Calculated properties

- Ni4AgCuSn2 [R-3m], Co(Ni) (next to 1 Ag, 3 Cu, 6 Ni and 4 Sn), 25% Co doping, in-plane biaxial strain of +1.6%, (0001) orientation (pseudocubic {111}): PW91 density of states within about 0.4 eV of the Fermi level 0.734 states/eV per atom, spin polarisation near the Fermi level -25.62 %, net spin moment of the cell 1.213 μB, largest spin moment on one atom 0.984 μB
- TiTa2NbC4 [Cmmm]: DFT (PBEsol) density of states within about 0.4 eV of the Fermi level 0.320 states/eV per atom, shear modulus (Hill average) 223.3 GPa, Young's modulus (Hill average) 543.7 GPa, Poisson's ratio (Hill average) 0.217
- NaLiSc2Te4 [P4/mmm], Br(Te) (next to 2 Na and 4 Sc), with 25% bromine: SCAN (remark: doubtful) density of states within about 0.4 eV of the Fermi level 0.321 states/eV per atom
- NbAsP [C2/m], Se(P), on 1 of 12 sublattice sites: r2SCAN meta-GGA density of states within about 0.4 eV of the Fermi level 0.149 states/eV per atom
- CeCu2Ge2 [I4/mmm]: DFT (PBEsol) density of states within about 0.4 eV of the Fermi level 1.156 states/eV per atom, spin polarisation near the Fermi level 41.92 %, largest spin moment on one atom 0.398 μB; vs observed: ordered moment 0.74 μB (for Ce, incommensurate magnetic structure, neutron diffraction)
- MoWV2O8 [P1]: DFT-LDA density of states within about 0.4 eV of the Fermi level 0.452 states/eV per atom
- MoVS4 [P-6m2], Fe(V), on 1 of 4 sublattice sites: r²SCAN+D3(BJ) (remark: doubtful) density of states within about 0.4 eV of the Fermi level 0.128 states/eV per atom, spin polarisation near the Fermi level -16.11 %, net spin moment of the cell 0.986 μB, largest spin moment on one atom 1.618 μB
- CaAg3 [Pm-3m]: PW91 (remark: doubtful) density of states within about 0.4 eV of the Fermi level 0.446 states/eV per atom